A (100) slab of YScSb [P4/nmm, tetragonal] (6.4 Å film) was studied in DFT (PBEsol), where its density of states within about 0.2 eV of the Fermi level equals 1.449 states/eV per atom. Pt2Ni3Sn4 [P3m1, trigonal] was studied in DFT (PBEsol), where its density of states within about 0.2 eV of the Fermi level equals 0.447 states/eV per atom. Within DFT (PBEsol), MgZr2 [C2/m, monoclinic] (remark: doubtful: it relaxed to a cell whose proportions differ from the given one's by over 8%) is found to have a density of states within about 0.2 eV of the Fermi level of 0.735 states/eV per atom and a mean Fermi velocity of 3.765 10⁵ m/s. Zr2S3 [R-3, rhombohedral] was studied in r2SCAN+SOC, where its density of states within about 0.2 eV of the Fermi level equals 0.410 states/eV per atom. Within mTASK, a (100) slab of BaAg3Sn [I4mm, tetragonal] (9.9 Å film) is found to have a density of states within about 0.2 eV of the Fermi level of 0.470 states/eV per atom. A (0001) slab of Mg4Pt2Ag [R-3m, rhombohedral] (14.2 Å film) was studied in LDA+SOC, where its density of states within about 0.2 eV of the Fermi level equals 0.357 states/eV per atom. Within BEEF-vdW, the (11-20) surface of TiNiAl2 [P3m1] (5.6 Å film) is found to have a density of states within about 0.2 eV of the Fermi level of 0.705 states/eV per atom. Within WC, a (100)-oriented film of TiIrAu (about 13 Å thick (on the ordered crystal's own axes)) is found to have a density of states within about 0.2 eV of the Fermi level of 0.823 states/eV per atom. A (110) slab of Hf3ZnO [Cmcm, orthorhombic] (9.6 Å film) was studied in HSE06 hybrid DFT, where its density of states within about 0.2 eV of the Fermi level equals 0.626 states/eV per atom. The (010) surface of FeCr2Se4 [C2/m] (9.0 Å film) was studied in DFT (PBEsol), where its density of states within about 0.2 eV of the Fermi level equals 0.625 states/eV per atom, its spin polarisation near the Fermi level equals 20.88 % and its largest spin moment on one atom equals 2.721 μB. Within r2SCAN meta-GGA, a (10-10) slab of Ca2Pd6As3 [P-62m, hexagonal] (6.3 Å film) is found to have a density of states within about 0.2 eV of the Fermi level of 0.679 states/eV per atom. Within DFT-LDA, the (100) surface of Zr4TiIn3 [I4/mmm] (6.5 Å film) is found to have a density of states within about 0.2 eV of the Fermi level of 1.408 states/eV per atom. Within r2SCAN meta-GGA, an atomically thin sheet of Ag2MoBr6 [R-3, rhombohedral] (2 layers) is found to have a density of states within about 0.2 eV of the Fermi level of 0.611 states/eV per atom, a spin polarisation near the Fermi level of 94.07 % and a largest spin moment on one atom of 1.970 μB. A (10-11) slab of AlB2-type MgB2 (10.6 Å film) was studied in optB86b-vdW, where its density of states within about 0.2 eV of the Fermi level equals 0.264 states/eV per atom. Ta3VW4 [P4/mmm, tetragonal] was studied in DFT (PBEsol), where its density of states within about 0.2 eV of the Fermi level equals 0.727 states/eV per atom, its shear modulus (Hill average) equals 75.22 GPa, its Young's modulus (Hill average) equals 206.0 GPa, its elastic constant C11 equals 387.4 GPa, its elastic constant C12 equals 191.7 GPa and its elastic constant C13 equals 202.0 GPa. FeCo4 [I4/m, tetragonal] was studied in BEEF-vdW, where its density of states within about 0.2 eV of the Fermi level equals 0.985 states/eV per atom, its spin polarisation near the Fermi level equals -74.27 % and its largest spin moment on one atom equals 2.644 μB. A (010) slab of TaRhGe [Pnma, orthorhombic] (5.7 Å film) was studied in r2SCAN meta-GGA, where its density of states within about 0.2 eV of the Fermi level equals 0.648 states/eV per atom. Within r2SCAN meta-GGA, MgPd5Ag4 [P4/mmm, tetragonal] is found to have a density of states within about 0.2 eV of the Fermi level of 0.246 states/eV per atom. Within r2SCAN+rVV10, the (110) surface of NiFe2Se4 [C2/m] (9.9 Å film) (remark: doubtful) is found to have a density of states within about 0.2 eV of the Fermi level of 0.421 states/eV per atom, a spin polarisation near the Fermi level of 41.27 % and a largest spin moment on one atom of 3.272 μB. Within N12, a (11-20) slab of ζ-V4C3 (5.8 Å film) is found to have a density of states within about 0.2 eV of the Fermi level of 0.777 states/eV per atom. Within DFT-LDA, TaPt2S2Se4 [Cm, monoclinic] is found to have a density of states within about 0.2 eV of the Fermi level of 0.438 states/eV per atom. A (100) slab of AuAg5Zn6 [C2/m, monoclinic] (13.5 Å film) was studied in SG4, where its density of states within about 0.2 eV of the Fermi level equals 0.300 states/eV per atom. A (100) slab of Fe3Ni4Ga [I4/mmm, tetragonal] (7.1 Å film) was studied in DFT (PBEsol), where its density of states within about 0.2 eV of the Fermi level equals 0.907 states/eV per atom, its spin polarisation near the Fermi level equals -51.94 % and its largest spin moment on one atom equals 2.971 μB. Rh5Pt3 [P4/mmm, tetragonal] was studied in optB88-vdW, where its density of states within about 0.2 eV of the Fermi level equals 1.694 states/eV per atom.